Compound & System & Functional & Remark & Binding energy (positive if they attract) (Fermi level at the valence band's top) [eV] \\
\hline
rhombohedral LAO & N_O-V_Al associate & hybrid DFT (HSE06) & N_O–v_Al(+5) may not be converged; the host may rearrange around v_Al(+2); a lower state of v_Al(+2) may be missing & 6.68 \\